According to HSE06 on r²SCAN geometries, an O atom (neighbours Ga at 1.89 Å (which has 4 O), Ga at 1.89 Å (3 O), Zn at 1.97 Å (4 O); 3.04 Å from the defect) at an O vacancy (charge +1; the missing O was bonded to 2 Ga and 1 Zn; nearest metals Ga at 1.8 Å, Zn at 1.9 Å, Ga at 2.2 Å, Ga at 2.7 Å and Zn at 3.3 Å) in a-GaZnO (Ga:Zn = 2:1) (remark: not checked against measurements; a learned potential made the glass; this form is never the stable one in HSE06) has a ¹⁷O isotropic hyperfine coupling constant of -41.3 MHz, a ¹⁷O hyperfine principal value (smallest in magnitude) of -31.0 MHz, a principal value of A(¹⁷O) with the second-largest magnitude of -31.3 MHz and a ¹⁷O HFC tensor principal value of greatest magnitude of -61.6 MHz.
According to LAK on r²SCAN geometries, an O atom (neighbours Ga at 1.83 Å (which has 3 O), In at 2.13 Å (5 O), In at 2.13 Å (6 O); 2.98 Å from the defect) at an O vacancy with one H 3.9 Å away (charge 0; as H on metal; the missing O was bonded to 1 In and 2 Ga; the metals nearest to the vacant site are Ga at 1.4 Å, In at 2.2 Å, In at 2.5 Å, In at 2.6 Å and In at 3.6 Å) in a-InGaO (In:Ga = 3:1) (remark: not checked against measurements; a learned potential made the glass; this form is never the stable one in HSE06) has a ¹⁷O isotropic hyperfine coupling constant of -41.2 MHz, a ¹⁷O hyperfine principal value (smallest in magnitude) of -29.6 MHz, a principal value of A(¹⁷O) with the second-largest magnitude of -30.3 MHz and a ¹⁷O HFC tensor principal value of greatest magnitude of -63.5 MHz.
At the r²SCAN level, an O atom (neighbours Ga at 1.82 Å (which has 4 O), Zn at 1.98 Å (4 O), In at 2.15 Å (3 O); 3.28 Å from the defect) at an O vacancy holding one H (charge 0; as H on metal; the missing O was bonded to 1 Ga and 2 Zn; nearest metals Ga at 1.7 Å, Zn at 2.8 Å, Zn at 2.8 Å, In at 3.0 Å and In at 3.6 Å) in low-density non-crystalline InGaZnO4 (mass density 4.75 g/cm³) (remark: not checked against measurements; a learned potential made the glass; this form is never the stable one in HSE06) shows a ¹⁷O isotropic hyperfine coupling constant of -59.8 MHz, a ¹⁷O hyperfine principal value (smallest in magnitude) of -45.0 MHz, a principal value of A(¹⁷O) with the second-largest magnitude of -45.3 MHz and a ¹⁷O HFC tensor principal value of greatest magnitude of -89.1 MHz.
According to HSE06 on r²SCAN geometries, an O atom (neighbours Zn at 1.88 Å (which has 3 O), In at 2.04 Å (3 O), In at 2.15 Å (6 O); 2.84 Å from the defect) at an O vacancy holding one H (charge 0; as H on metal; the missing O was bonded to 1 In, 1 Ga and 1 Zn; nearest metals Ga at 2.0 Å, In at 2.1 Å, Zn at 2.5 Å, Zn at 3.3 Å and Zn at 3.7 Å) in amorphous multicomponent oxide with In, Ga and Zn cations in a mole ratio of 5:1:6 (remark: not checked against measurements; a learned potential made the glass; it may ionize in a larger cell; this form is never the stable one in HSE06) has a ¹⁷O isotropic hyperfine coupling constant of -21.2 MHz, a ¹⁷O hyperfine principal value (smallest in magnitude) of -9.8 MHz, a principal value of A(¹⁷O) with the second-largest magnitude of -10.4 MHz and a ¹⁷O HFC tensor principal value of greatest magnitude of -43.6 MHz.
According to r²SCAN, an O atom (neighbours Zn at 2.15 Å (which has 4 O), In at 2.15 Å (6 O), In at 2.17 Å (6 O), In at 2.18 Å (4 O); 3.43 Å from the defect) at an O vacancy holding one H (charge 0; as H on metal; the missing O was bonded to 3 In and 1 Zn; nearest metals Zn at 1.9 Å, In at 2.0 Å, In at 2.3 Å, In at 2.6 Å and Zn at 3.7 Å) in amorphous multicomponent oxide with In, Ga and Zn cations in a mole ratio of 1:1:2 (remark: not checked against measurements; a learned potential made the glass; it may ionize in a larger cell; this form is never the stable one in HSE06) has a ¹⁷O isotropic hyperfine coupling constant of -71.6 MHz, a ¹⁷O hyperfine principal value (smallest in magnitude) of -62.1 MHz, a principal value of A(¹⁷O) with the second-largest magnitude of -62.3 MHz and a ¹⁷O HFC tensor principal value of greatest magnitude of -90.3 MHz.
At the LAK on r²SCAN geometries level, an O atom (neighbours Ga at 1.88 Å (which has 4 O), In at 2.11 Å (3 O), In at 2.23 Å (6 O), In at 2.47 Å (6 O); 3.99 Å from the defect) at an O vacancy holding one H (charge 0; as H on metal; the missing O was bonded to 2 In and 2 Ga; nearest metals Ga at 1.9 Å, Ga at 2.1 Å, In at 2.2 Å, In at 2.6 Å and Ga at 3.4 Å) in a-InGaO (In:Ga = 2:1) (remark: not checked against measurements; a learned potential made the glass; the structure isn't a minimum in HSE06; it may ionize in a larger cell; this form is never the stable one in HSE06) shows a ¹⁷O isotropic hyperfine coupling constant of -47.8 MHz, a ¹⁷O hyperfine principal value (smallest in magnitude) of -38.9 MHz, a principal value of A(¹⁷O) with the second-largest magnitude of -39.3 MHz and a ¹⁷O HFC tensor principal value of greatest magnitude of -65.1 MHz.
According to LAK on r²SCAN geometries, an O atom (neighbours Ga at 1.79 Å (which has 3 O), Ga at 2.07 Å (5 O), In at 2.13 Å (4 O); 2.61 Å from the defect) at an O vacancy with one H 3.9 Å away (charge 0; as H on metal; the missing O was bonded to 1 In and 2 Ga; the metals nearest to the vacant site are Ga at 1.8 Å, In at 1.8 Å, Ga at 2.3 Å, In at 3.3 Å and Ga at 3.5 Å) in a-InGaO (In:Ga = 1:5) (remark: not checked against measurements; a learned potential made the glass; this form is never the stable one in HSE06) has a ¹⁷O isotropic hyperfine coupling constant of -22.8 MHz, a ¹⁷O hyperfine principal value (smallest in magnitude) of -9.6 MHz, a principal value of A(¹⁷O) with the second-largest magnitude of -10.0 MHz and a ¹⁷O HFC tensor principal value of greatest magnitude of -48.9 MHz.
According to LAK on r²SCAN geometries, an O atom (neighbours Zn at 1.97 Å (which has 3 O), Zn at 1.97 Å (4 O), In at 2.21 Å (6 O), Zn at 2.23 Å (5 O); 3.24 Å from the defect) at an O vacancy with one H 2.1 Å away (charge 0; as H on metal; the missing O was bonded to 4 Zn; the metals nearest to the vacant site are Zn at 1.9 Å, Zn at 2.0 Å, Zn at 2.1 Å, Zn at 2.4 Å and Zn at 2.7 Å) in a-InZnO (In:Zn = 1:5) (remark: not checked against measurements; a learned potential made the glass; it may ionize in a larger cell; this form is never the stable one in HSE06) has a ¹⁷O isotropic hyperfine coupling constant of -35.4 MHz, a ¹⁷O hyperfine principal value (smallest in magnitude) of -29.1 MHz, a principal value of A(¹⁷O) with the second-largest magnitude of -29.3 MHz and a ¹⁷O HFC tensor principal value of greatest magnitude of -47.7 MHz.
At the HSE06 on r²SCAN geometries level, an O atom (neighbours Zn at 1.98 Å (which has 5 O), Zn at 2.02 Å (4 O), Zn at 2.06 Å (4 O), In at 2.08 Å (3 O); 4.28 Å from the defect) at an O vacancy holding one H (charge 0; as H on metal; the missing O was bonded to 1 In and 2 Zn; nearest metals Zn at 1.6 Å, In at 2.1 Å, In at 2.5 Å, Ga at 3.0 Å and Zn at 3.0 Å) in amorphous In-Ga-Zn oxide (In:Ga:Zn = 1:1:4) (remark: not checked against measurements; a learned potential made the glass; this form is never the stable one in HSE06) shows a ¹⁷O isotropic hyperfine coupling constant of -46.6 MHz, a ¹⁷O hyperfine principal value (smallest in magnitude) of -33.0 MHz, a principal value of A(¹⁷O) with the second-largest magnitude of -33.5 MHz and a ¹⁷O HFC tensor principal value of greatest magnitude of -73.3 MHz.
At the HSE06 on r²SCAN geometries level, an O atom (neighbours Zn at 1.89 Å (which has 4 O), Zn at 1.91 Å (4 O), In at 2.19 Å (6 O), Zn at 2.45 Å (5 O); 3.4 Å from the defect) at an O vacancy holding one H (charge 0; as H on metal; the missing O was bonded to 1 In and 2 Zn; nearest metals Zn at 1.9 Å, In at 2.2 Å, Zn at 2.2 Å, In at 2.8 Å and Zn at 3.1 Å) in amorphous multicomponent oxide with In, Ga and Zn cations in a mole ratio of 2:1:3 (remark: not checked against measurements; a learned potential made the glass; it may ionize in a larger cell; this form is never the stable one in HSE06) shows a ¹⁷O isotropic hyperfine coupling constant of -30.0 MHz, a ¹⁷O hyperfine principal value (smallest in magnitude) of -22.8 MHz, a principal value of A(¹⁷O) with the second-largest magnitude of -22.9 MHz and a ¹⁷O HFC tensor principal value of greatest magnitude of -44.3 MHz.
At the r²SCAN level, an O atom (neighbours Ga at 1.88 Å (which has 3 O), Ga at 1.96 Å (5 O), Ga at 2.13 Å (6 O), In at 2.30 Å (6 O); 3.51 Å from the defect) at an O vacancy holding one H (charge 0; as H on metal; the missing O was bonded to 1 In and 2 Ga; nearest metals Ga at 1.8 Å, Ga at 1.9 Å, In at 2.5 Å, In at 3.3 Å and Ga at 3.4 Å) in a-InGaO (In:Ga = 1:2) (remark: not checked against measurements; a learned potential made the glass; this form is never the stable one in HSE06) shows a ¹⁷O isotropic hyperfine coupling constant of -52.5 MHz, a ¹⁷O hyperfine principal value (smallest in magnitude) of -42.7 MHz, a principal value of A(¹⁷O) with the second-largest magnitude of -43.1 MHz and a ¹⁷O HFC tensor principal value of greatest magnitude of -71.7 MHz.
At the LAK on r²SCAN geometries level, an O atom (neighbours Ga at 1.82 Å (which has 2 O), Zn at 1.97 Å (4 O), In at 2.10 Å (5 O); 2.95 Å from the defect) at an O vacancy holding one H (charge 0; as H on metal; the missing O was bonded to 1 In, 1 Ga and 1 Zn; nearest metals Ga at 2.1 Å, Zn at 2.2 Å, In at 2.5 Å, Zn at 3.0 Å and Zn at 3.5 Å) in amorphous In-Ga-Zn oxide (In:Ga:Zn = 4:2:3) (remark: not checked against measurements; a learned potential made the glass; it may ionize in a larger cell; this form is never the stable one in HSE06) shows a ¹⁷O isotropic hyperfine coupling constant of -61.6 MHz, a ¹⁷O hyperfine principal value (smallest in magnitude) of -47.7 MHz, a principal value of A(¹⁷O) with the second-largest magnitude of -48.1 MHz and a ¹⁷O HFC tensor principal value of greatest magnitude of -89.2 MHz.
At the HSE06 on r²SCAN geometries level, an O atom (neighbours Zn at 1.91 Å (which has 4 O), Zn at 2.00 Å (4 O), In at 2.15 Å (5 O), In at 2.27 Å (4 O); 2.49 Å from the defect) at an O vacancy with one H 3.9 Å away (charge 0; as H on metal; the missing O was bonded to 1 In and 3 Zn; the metals nearest to the vacant site are In at 1.9 Å, Zn at 1.9 Å, In at 2.4 Å, In at 2.6 Å and Zn at 3.2 Å) in amorphous In-Zn oxide (In:Zn = 1:2) (remark: not checked against measurements; a learned potential made the glass; it may ionize in a larger cell; this form is never the stable one in HSE06) shows a ¹⁷O isotropic hyperfine coupling constant of -70.6 MHz, a ¹⁷O hyperfine principal value (smallest in magnitude) of -56.1 MHz, a principal value of A(¹⁷O) with the second-largest magnitude of -56.3 MHz and a ¹⁷O HFC tensor principal value of greatest magnitude of -99.3 MHz.